Calculations on AuGaS2 (space group #166) with DFT-LDA yield an electron band mass of 0.23 m_e.

With DFT (PBEsol), we obtain for CaBeF4 (space group I41/a) (+1.8% shear strain between [110] and [001]) a computed bandgap energy of 8.0 eV.

With hybrid DFT (HSE06), we obtain for Ir2CdAl (space group #123) a lowest q = 0 optical phonon frequency ν_opt (minus sign if imaginary) of 102.8 cm^-1.

With PET-OMat-S (machine-learned potential), we obtain for Ti2IrSi3 (space group P4/mmm) a mean atomic volume of 14 A^3/atom.